Calculated properties

Calculations on the gas-phase dissociation NiCl2(NMe3)⁺ (in loosely held pieces) → NiCl(NMe3)⁺ + Cl with ωB97M-V//ωB97X-D3(BJ) (remark: not checked against measurements) yield a dissociation energy at 0 K of 2.03 eV.
With r2SCAN, we obtain for O_i in amorphous InGaZnO4 (charge -2, as an oxide ion, with O bonded to Ga at 1.94 Å, Ga at 2.02 Å, In at 2.22 Å, In at 2.36 Å) (remark: a learned potential made the glass) a highest harmonic wavenumber of the defect's atoms, with the host held of 533 cm-1 and a Bader charge of that O of -1.33 e.
Calculations on the (0001) face of AlN with three quarters of its outermost aluminum atoms bound to OH and the remainder to H2O with HSE06 ΔSCF on r2SCAN+rVV10 geometries (remark: its lab check passed, but had no case like this; the slab has an unscreened polarization field; the surface is metastable, as it has a lower form; its calibration, in a metal, may not carry over) yield a core-level Al 2p3/2 binding energy (interior line, about 5 Å deep, from the vacuum level, calibrated to one measured line) of 78.49 eV.
With RPBE + defect scattering theory, we obtain for a Sb-on-Ni substitution (SbNi) in nickel monosilicide (NiSi) (#62) (remark: not checked against measurements) a residual resistivity in the dilute limit (averaged over directions) of 23.2 μΩ cm per at.%.
Calculations on the reaction SiHF* → SiH* + F* on Si-terminated MnP-type RhSi(011) (axes b < a < c) with r2SCAN+rVV10//rev-vdW-DF2 (remark: the same calculation in rev-vdW-DF2 missed its lab check) yield an activation barrier from the adsorbed reactant of 0.51 eV.
Calculations on the etch step *WO2 + *F → WO2F(g) (the W is an adatom, and takes F from the terrace) on W(110) with its terrace covered by 0.9 F per nm² (cell area 1.13 nm²) with rev-vdW-DF2//r2SCAN+rVV10 (remark: not checked against measurements; a higher saddle may lie on the way; the open-shell product is less sure) yield an overall barrier (largest rise from any state to a later one, desorption included) of 5.18 eV.
With r2SCAN, we obtain for an O atom (bonded to 1 In and 2 Ga; 3.89 Å from the defect) at interstitial H (charge -1; as H on metal; nearest metals Zn at 1.8 Å, In at 1.9 Å, Zn at 2.8 Å, Ga at 3.0 Å and Zn at 3.2 Å) in amorphous In-Ga-Zn oxide (In:Ga:Zn = 1:2:1) (remark: not checked against measurements; a learned potential made the glass; usually not the lowest form at this charge; includes a lasting rearrangement of the glass; without the cell's charged background, about 0.2 eV higher per unit of positive charge; with the core hole its sign may differ) an initial-state O 1s binding-energy shift (relative to its element's mean in the defect-free film) of -0.05 eV and an initial-state O 1s binding-energy shift (relative to the same atom without the defect) of -0.02 eV.
With PBE0-D3(BJ)//ωB97X-D3(BJ), we obtain for dissociative ionization of gaseous GeCl3(NiPr2) by electron impact to give GeCl3, rearranged NiPr2⁺ and 2 outgoing electrons (remark: not checked against measurements) a thermochemical threshold energy at 0 K of 8.03 eV.